With r²SCAN, we obtain for an O atom (neighbours In at 2.05 Å (which has 5 O), In at 2.09 Å (5 O), In at 2.18 Å (6 O); 2.54 Å from the defect) at an O vacancy (charge 0; the missing O was bonded to 4 In; nearest metals In at 1.9 Å, In at 2.1 Å, In at 2.2 Å, In at 2.4 Å and Zn at 3.5 Å) in amorphous indium zinc oxide with an atomic In:Zn ratio of 1:1 (remark: such values missed their lab check; a learned potential made the glass; it may ionize in a larger cell) a ¹⁷O QCC (C_Q) of -3.59 MHz and a quadrupolar asymmetry parameter η_Q of 0.42.
Calculations on an O atom (bonded to 1 In, 1 Ga and 1 Zn; 2.83 Å from the defect) at an O vacancy holding one H (charge -1; as H on metal; the missing O was bonded to 3 Ga; nearest metals Ga at 1.4 Å, In at 2.1 Å, Zn at 2.4 Å, Ga at 3.3 Å and Ga at 3.4 Å) in amorphous In-Ga-Zn oxide (In:Ga:Zn = 1:3:2) with r²SCAN (remark: such values missed their lab check; a learned potential made the glass; metals trap two of the electrons, and in HSE06 such forms are almost never as stable as charge +1) yield a ¹⁷O QCC (C_Q) of 4.86 MHz and a quadrupolar asymmetry parameter η_Q of 0.18.
Calculations on an O atom (bonded to 2 In and 1 Ga at 1.93 to 2.21 Å) in InGaZnO₄ quenched into the amorphous state at 3 K ps⁻¹ (defect-free, quenched sample 2) with r²SCAN (remark: such values missed their lab check; a learned potential made the glass) yield a ¹⁷O QCC (C_Q) of 4.73 MHz and a quadrupolar asymmetry parameter η_Q of 0.64.
With LAK on r²SCAN geometries, we obtain for an O atom (bonded to 1 In, 1 Ga and 1 Zn; 1.85 Å from the defect) at interstitial H (charge -1; as a hydroxyl; nearest metals Ga at 2.4 Å, In at 2.7 Å, In at 2.8 Å, Zn at 3.0 Å and In at 3.0 Å) in In-Ga-Zn oxide (amorphous, 1:1:2 metal atomic ratio) (remark: such values missed their lab check; a learned potential made the glass; it may ionize in a larger cell; metals trap two of the electrons, and in HSE06 such forms are almost never as stable as charge +1; includes a lasting rearrangement of the glass) a ¹⁷O QCC (C_Q) of 3.56 MHz.
Calculations on an O atom (bonded to 1 In and 2 Ga; 3.97 Å from the defect) at interstitial H (charge -1; as H on metal; nearest metals In at 1.9 Å, In at 1.9 Å, Ga at 2.5 Å, Ga at 2.6 Å and In at 3.2 Å) in amorphous indium gallium oxide with an atomic In:Ga ratio of 2:1 with HSE06 on r²SCAN geometries (remark: such values missed their lab check; a learned potential made the glass; usually not the lowest form at this charge; includes a lasting rearrangement of the glass) yield a ¹⁷O QCC (C_Q) of 6.15 MHz.
Calculations on an O atom (bonded to 4 Zn at 1.95 to 2.03 Å) in amorphous indium zinc oxide with an atomic In:Zn ratio of 1:2 (defect-free, quenched sample 2) with HSE06 on r²SCAN geometries (remark: such values missed their lab check; a learned potential made the glass) yield a ¹⁷O QCC (C_Q) of 2.44 MHz.
Calculations on an O atom (bonded to 4 Zn; 3.08 Å from the defect) at interstitial H (charge -1; as H on metal; nearest metals Zn at 1.6 Å, Zn at 2.7 Å, Zn at 2.8 Å, Zn at 3.0 Å and Zn at 3.2 Å) in amorphous gallium zinc oxide with an atomic Ga:Zn ratio of 1:5 with LAK on r²SCAN geometries (remark: such values missed their lab check; a learned potential made the glass; usually not the lowest form at this charge; includes a lasting rearrangement of the glass) yield a ¹⁷O QCC (C_Q) of -1.69 MHz.
Calculations on an O atom (bonded to 4 Zn; 3.19 Å from the defect) at an O vacancy (charge 0; the missing O was bonded to 4 Zn; nearest metals Zn at 1.5 Å, Zn at 1.5 Å, Zn at 1.8 Å, Ga at 2.9 Å and Zn at 3.0 Å) in amorphous Ga-Zn oxide (Ga:Zn = 1:2) with HSE06 on r²SCAN geometries (remark: such values missed their lab check; a learned potential made the glass) yield a ¹⁷O QCC (C_Q) of -1.94 MHz.
With r²SCAN, we obtain for an O atom (bonded to 1 In and 2 Zn; 3.11 Å from the defect) at interstitial H (charge -1; as a hydroxyl; nearest metals Zn at 2.2 Å, Zn at 2.3 Å, In at 2.5 Å, Zn at 2.7 Å and Zn at 2.9 Å) in In-Ga-Zn oxide (amorphous, 1:1:4 metal atomic ratio) (remark: such values missed their lab check; a learned potential made the glass; metals trap two of the electrons, and in HSE06 such forms are almost never as stable as charge +1; includes a lasting rearrangement of the glass) a ¹⁷O QCC (C_Q) of 3.75 MHz and a quadrupolar asymmetry parameter η_Q of 0.39.
With HSE06 on r²SCAN geometries, we obtain for an O atom (bonded to 3 In; 2.83 Å from the defect) (the higher in coupling of 2 such) at interstitial H (charge +1; as a hydroxyl; nearest metals In at 2.7 Å, In at 2.8 Å, In at 3.1 Å, In at 3.2 Å and In at 3.2 Å) in non-crystalline In₂O₃ (remark: such values missed their lab check; a learned potential made the glass; includes a lasting rearrangement of the glass; the sign means little, as η is near 1) a ¹⁷O QCC (C_Q) of 5.78 MHz.
Calculations on an O atom (neighbours Zn at 1.96 Å (which has 4 O), In at 2.05 Å (5 O), Zn at 2.09 Å (5 O), Zn at 2.27 Å (4 O); 2.55 Å from the defect) at interstitial H (charge -1; as H on metal; nearest metals Zn at 1.6 Å, Zn at 1.7 Å, Ga at 2.3 Å, Zn at 2.8 Å and In at 3.1 Å) in In-Ga-Zn oxide (amorphous, 1:3:6 metal atomic ratio) with HSE06 on r²SCAN geometries (remark: such values missed their lab check; a learned potential made the glass; usually not the lowest form at this charge) yield a ¹⁷O QCC (C_Q) of -3.74 MHz and a quadrupolar asymmetry parameter η_Q of 0.50.
With LAK on r²SCAN geometries, we obtain for an O atom (bonded to 2 Ga and 1 Zn; 3.67 Å from the defect) at interstitial H (charge +1; as a hydroxyl; nearest metals Zn at 2.4 Å, Zn at 2.5 Å, Ga at 2.6 Å, In at 2.7 Å and In at 2.8 Å) in In-Ga-Zn oxide (amorphous, 4:2:3 metal atomic ratio) (remark: such values missed their lab check; a learned potential made the glass) a ¹⁷O QCC (C_Q) of 3.18 MHz.
With r²SCAN, we obtain for an O atom (bonded to 1 In and 2 Ga; 2.97 Å from the defect) at an O vacancy holding two H (charge +2; as one H on metal and a hydroxyl; the missing O was bonded to 1 In, 2 Ga and 1 Zn; nearest metals Ga at 1.7 Å, Ga at 2.2 Å, In at 2.4 Å, Zn at 2.5 Å and Zn at 3.6 Å) in In-Ga-Zn oxide (amorphous, 1:2:1 metal atomic ratio) (remark: such values missed their lab check; a learned potential made the glass) a ¹⁷O QCC (C_Q) of 6.11 MHz and a quadrupolar asymmetry parameter η_Q of 0.10.
Calculations on an O atom (bonded to 2 Ga and 2 Zn; 2.45 Å from the defect) at an O vacancy (charge +2; the missing O was bonded to 4 Ga; nearest metals Ga at 1.9 Å, Ga at 2.1 Å, Ga at 2.2 Å, Ga at 2.4 Å and Ga at 3.6 Å) in amorphous gallium zinc oxide with an atomic Ga:Zn ratio of 5:1 with r²SCAN (remark: such values missed their lab check; a learned potential made the glass) yield a ¹⁷O QCC (C_Q) of 3.80 MHz and a quadrupolar asymmetry parameter η_Q of 0.81.
Calculations on an O atom (bonded to 1 In and 3 Zn; 3.60 Å from the defect) at an O vacancy holding one H (charge -1; as H on metal; the missing O was bonded to 2 In and 1 Ga; nearest metals In at 2.0 Å, In at 2.3 Å, Ga at 2.4 Å, Ga at 3.0 Å and Zn at 3.5 Å) in In-Ga-Zn oxide (amorphous, 3:1:2 metal atomic ratio) with HSE06 on r²SCAN geometries (remark: such values missed their lab check; a learned potential made the glass; metals trap two of the electrons, and in HSE06 such forms are almost never as stable as charge +1) yield a ¹⁷O QCC (C_Q) of 3.11 MHz.
With HSE06 on r²SCAN geometries, we obtain for an O atom (bonded to 3 In and 1 Ga; 3.89 Å from the defect) at interstitial H (charge +1; as a hydroxyl; nearest metals In at 2.6 Å, In at 2.7 Å, In at 2.7 Å, In at 3.0 Å and Ga at 3.0 Å) in amorphous In-Ga oxide (In:Ga = 1:1) (remark: such values missed their lab check; a learned potential made the glass; includes a lasting rearrangement of the glass) a ¹⁷O QCC (C_Q) of 2.50 MHz.